Simulation summary

Compound & Case & Theory & Remark & In 1s binding energy shift without final-state effects, relative to the In average in the defect-free film [eV] & Initial-state indium 1s core-electron binding energy minus that of the same atom without the defect [eV] \\
\hline
amorphous InGaZnO4 & In atom (bonded to 5 O; 3.46 Å from the defect) at an O vacancy with one H 2.2 Å away (charge -1; as H on metal; the missing O was bonded to 1 In, 1 Ga and 1 Zn; the metals nearest to the vacant site are In at 1.6 Å, Ga at 1.7 Å, Zn at 2.5 Å, Zn at 2.7 Å and Ga at 3.7 Å) & r2SCAN & not checked against measurements; a learned potential made the glass; metals trap two of the electrons, and in HSE06 such forms are almost never as stable as charge +1; without the cell's charged background, about 0.2 eV higher per unit of positive charge; with the core hole its sign may differ & -0.07 & -0.03 \\